Calculated properties

Task: estimate the r2SCAN+rVV10 result for the reaction GeH4(g) → GeH3* + H* (dissociative adsorption; GeH3 goes to the Ge atom and H to the Ga atom) at the two atoms of one dimer (bare Ge and bare Ga) on clean Ge(001)-2×1 (2.56 nm² cell).
Answer: Ge-Ge bond length of the newly formed bond in the product 2.42 Å and d(H-Ga) of the new bond, product 1.55 Å

Task: estimate the r2SCAN+rVV10 result for the reaction GeH2(g) → GeH2* (addition to dangling bonds; the Ge atom bridges the two sites) at the two atoms of one dimer (bare Ge and bare Ge) on clean Si(001)-(2×1) (2.36 nm² cell).
Answer: length of the shorter of the two new Ge–Ge bonds in the product 2.40 Å and newly formed Ge–Ge bond length in the product (longer of two) 2.44 Å

Task: estimate the r2SCAN+rVV10 result for the reaction GeH4(g) → GeH3* + H* (dissociative adsorption) at the two atoms of one dimer (bare Ge and bare Ge) on bare Si0.75Ge0.25(001)-2×1 surface, epitaxially strained to silicon (−1.0%) (2.36 nm² cell) (remark: one random arrangement of the alloy).
Answer: Ge-Ge bond length of the newly formed bond in the product 2.41 Å and d(H-Ge) of the new bond, product 1.54 Å

Q: What does r2SCAN+rVV10 give for the reaction GeH4(g) + H* → GeH3* + H2(g) (exchange with a surface group; the molecule's Ge atom gives one of its own H atoms to the leaving group, and takes the surface's) at a surface Ge atom on hydrogen-passivated germanium (001) surface with 2×1 periodicity (2.56 nm² cell)?
A: The Ge-Ge bond length of the newly formed bond in the product is 2.42 Å and the d(Ge-H) of the new bond, product is 1.53 Å.

Q: What does r2SCAN+rVV10 give for the reaction GeH4(g) → GeH3* + H* (dissociative adsorption) at the two atoms of one dimer (bare Ge and bare Ge) on clean Ge0.875Sn0.125(001)-2×1, strained to the lattice of Ge (−1.9%) (2.56 nm² cell) (remark: one random arrangement of the alloy)?
A: The Ge-Ge bond length of the newly formed bond in the product is 2.42 Å and the d(H-Ge) of the new bond, product is 1.54 Å.